Computed values

Calculations on gaseous SeMe(iPr) (name: isopropyl(methyl)selenium) with ωB97M-V//ωB97X-D3(BJ) (remark: not checked against measurements) yield an adiabatic ionization energy of 8.01 eV. Calculations on gaseous SiHCl2 (name: dichlorosilyl radical) with PBE0-D3(BJ)//ωB97X-D3(BJ) yield an adiabatic ionization energy of 7.90 eV. With PBE0-D3(BJ)//ωB97X-D3(BJ), we obtain for gaseous Mo(C2H4)(CO)2 (name: dicarbonyl(ethylene)molybdenum) (remark: not checked against measurements; a ground state's spin is unsure) an adiabatic ionization energy of 7.22 eV. Calculations on gaseous CH3CH2SSCH2 with ωB97M-V//ωB97X-D3(BJ) (remark: not checked against measurements) yield an adiabatic ionization energy (the cation is rearranged) of 6.65 eV. Calculations on gaseous SiBrI2 (name: bromodiiodosilyl radical) with B2GP-PLYP-D3(BJ)//ωB97X-D3(BJ) yield an adiabatic ionization energy of 7.29 eV. Calculations on gaseous FeCp(CO) (name: carbonyl(cyclopentadienyl)iron) with PBE0-D3(BJ)//ωB97X-D3(BJ) (remark: a ground state's spin is unsure) yield an adiabatic ionization energy of 7.06 eV. With PBE0-D3(BJ)//ωB97X-D3(BJ), we obtain for gaseous Ta(OMe) (name: methoxotantalum) (remark: not checked against measurements; a ground state's spin is unsure) an adiabatic ionization energy of 6.34 eV. Calculations on gaseous NHF (name: fluorohydridonitrogen) with r2SCAN-D4//ωB97X-D3(BJ) (remark: not checked against measurements; a ground state's spin is unsure) yield an adiabatic ionization energy of 11.76 eV. With B2GP-PLYP-D3(BJ)//ωB97X-D3(BJ), we obtain for gaseous ZnMe(CF3) (name: methyl(trifluoromethyl)zinc) (remark: not checked against measurements) an adiabatic ionization energy of 9.71 eV, an adiabatic electron affinity of 0.13 eV and an anion vertical detachment energy of 1.13 eV. Calculations on gaseous P(CF3)3 (name: tris(trifluoromethyl)phosphine) with PBE0-D3(BJ)//ωB97X-D3(BJ) (remark: not checked against measurements) yield an adiabatic ionization energy of 10.42 eV, an adiabatic electron affinity of 0.72 eV and an anion vertical detachment energy of 2.91 eV. With ωB97M-V//ωB97X-D3(BJ), we obtain for gaseous CrO (name: chromium monoxide) an adiabatic ionization energy of 8.01 eV. Calculations on gaseous IrO2Br2 (name: dibromodioxoiridium) with B2GP-PLYP-D3(BJ)//ωB97X-D3(BJ) (remark: not checked against measurements; spin-contaminated) yield an adiabatic ionization energy of 8.78 eV, a vertical electron affinity of 3.05 eV and an adiabatic electron affinity of 4.72 eV. Calculations on gaseous Rh(CO)3(NO) (name: tricarbonyl(nitrosyl)rhodium) with ωB97M-V//ωB97X-D3(BJ) (remark: not checked against measurements; far from the other functionals) yield an adiabatic ionization energy of 7.26 eV. Calculations on gaseous GeF2Br2 (name: dibromodifluorogermane) with r2SCAN-D4//ωB97X-D3(BJ) (remark: not checked against measurements) yield an adiabatic ionization energy of 10.92 eV, a vertical electron affinity of 0.83 eV, an adiabatic electron affinity of 2.26 eV and an anion vertical detachment energy of 3.60 eV. Calculations on gaseous SI (name: sulfur monoiodide) with CCSD(T)//ωB97X-D3(BJ) yield an adiabatic ionization energy of 9.00 eV. Calculations on gaseous Ga(NH2) (name: amidogallium) with r2SCAN-D4//ωB97X-D3(BJ) (remark: not checked against measurements) yield an adiabatic ionization energy of 8.52 eV. With ωB97M-V//ωB97X-D3(BJ), we obtain for gaseous CF3S (remark: not checked against measurements) an adiabatic ionization energy (the cation is rearranged) of 9.29 eV. Calculations on gaseous GeHFCl2 (name: dichlorofluorogermane) with B2GP-PLYP-D3(BJ)//ωB97X-D3(BJ) (remark: not checked against measurements) yield an adiabatic ionization energy of 11.41 eV, an adiabatic electron affinity of 1.22 eV and an anion vertical detachment energy of 3.20 eV. Calculations on gaseous SiS (name: silicon monosulfide) with r2SCAN-D4//ωB97X-D3(BJ) yield an adiabatic ionization energy of 10.37 eV. With r2SCAN-D4//ωB97X-D3(BJ), we obtain for gaseous Ti(SH) (name: (sulfanyl)titanium) (remark: not checked against measurements) an adiabatic ionization energy of 6.81 eV, a vertical electron affinity of 0.80 eV, an adiabatic electron affinity of 0.81 eV and an anion vertical detachment energy of 0.87 eV. With r2SCAN-D4//ωB97X-D3(BJ), we obtain for gaseous Cu(NMe2)2 (name: bis(dimethylamido)copper) (remark: not checked against measurements; the double hybrid and the other functionals disagree; a ground state's spin is unsure) an adiabatic ionization energy of 6.52 eV. With PBE0-D3(BJ)//ωB97X-D3(BJ), we obtain for gaseous PtF3 (name: platinum trifluoride) (remark: not checked against measurements; a ground state's spin is unsure) an adiabatic ionization energy of 11.51 eV. With r2SCAN-D4//ωB97X-D3(BJ), we obtain for gaseous BiMe3 (name: trimethylbismuth) an adiabatic ionization energy of 7.89 eV. Calculations on gaseous AlHCl (name: chlorohydridoaluminium) with ωB97M-V//ωB97X-D3(BJ) yield an adiabatic ionization energy of 7.32 eV.